DFT results

Crystal	Symmetry	System	Theory	Remark	Result
orthorhombic CaYAlGe2	#62	-	PBEsol	-	volume 21.0 Å³/atom
rhombohedral MgZn2Ti2Nb2O12	#148	-	HSE06	-	computed energy gap 4.96 eV
tetragonal Li2PdH4	#139	-	PBEsol	-	formation energy per atom -0.35 eV atom⁻¹
cubic nitrogen(III) fluoride (NF3)	#196	-	r2SCAN+rVV10	-	formation energy per atom -0.54 eV atom⁻¹
Rb3Y2ScSe3S3	C2/m	-	Meep, on r2SCAN with the gap of HSE06	-	extinction ratio of the wire grid at 193 nm 45.1 dB; wire-grid transmission for the passed polarisation at 193 nm 27 %
Li2Zr5N7	C2/m	-	r²SCAN	-	ρ_ph(300 K) along the best-conducting direction (r2SCAN) 77.79 μΩ·cm; resistivity anisotropy ρ_max/ρ_min (r2SCAN) 2.25; r2SCAN electron-phonon resistivity at 77 K in the Ziman approximation 12.68 μΩ·cm; phonon-limited temperature coefficient of resistivity α (300 K) 0.418 % per K; Drude momentum relaxation time at T = 300 K calculated with r²SCAN 4.7 fs; plasma energy ħω_p (r2SCAN) 3.02 eV
hexagonal ScGaS3	#169	-	r²SCAN	-	bulk modulus 28 GPa
Sr3WO6	Cc	-	r2SCANh	-	computed energy gap 4.39 eV
tetragonal MnRuAl3	#107	-	r²SCAN	-	energy relative to competing phases 93 meV atom⁻¹; electronic DOS g(E_F) 0.38 per eV per atom
orthorhombic BaGe2PN5	#19	-	HSE06	-	computed energy gap 3.83 eV
cubic OsIrAl2	#225	-	r²SCAN	-	modulus of elasticity in shear 145 GPa; Young modulus 365 GPa
ScTi2Ru3	Cmmm	-	r²SCAN	-	volume 15.0 Å³/atom
tetragonal Zr2CN(1 0 0) surface	#141	-	r²SCAN	-	E_vac − E_F 2.64 eV
monoclinic ordered Mg0.5Zn0.5AlSbTe	#4	-	r2SCAN with the gap of HSE06, with independent particles	-	highest principal refractive index n_max (633 nm) 3.15
orthorhombic ScTaB4(0 0 1) surface	#71	-	r²SCAN	-	surface formation energy 3.83 J/m^2
Al6WO12	P1	(112) surface	r²SCAN	may be polar	surface formation energy 2.03 J/m^2